DFT results

Compound	Symmetry	System	Theory	Remark	Smallest-magnitude principal value of the ¹³C hyperfine tensor [MHz]	¹³C hyperfine tensor eigenvalue with the second-largest absolute value [MHz]	Largest-magnitude principal value of the ¹³C hyperfine tensor [MHz]	Part of the ¹³C hyperfine constant a$_{iso}$ due to core-electron spin polarization [MHz]
3C-SiC	-	silicon self-interstitial, 3C polytype, charge +2, spin 1, about C3v symmetry, nucleus: C with 4 Si at 1.87 to 1.91 Å, 4.73 Å from the atom with the most spin, mean of 3 alike	HSE06	the ground state is unsure; the cell is far too small for this state	10.1	10.2	10.3	0.49
cubic diamond (C)	-	substitutional gallium atom, charge 0, spin 1/2, about C3v symmetry, nucleus: C with 4 C at 1.49 to 1.56 Å, 1.49 Å from the atom with the most spin, mean of 3 alike	HSE06	-	-6.15	-14.5	-15.7	-1.40
wurtzite AlN	P6$_{3}$mc	gallium incorporated on the aluminum sublattice adjacent to carbon incorporated on the nitrogen sublattice, charge +1, spin 1, about C1 symmetry, nucleus: C with 3 Al at 1.98 to 2.15 Å and 1 Ga at 2.00 Å, part of the defect and with the most spin	HSE06	-	-38.4	47.3	49.3	-65.5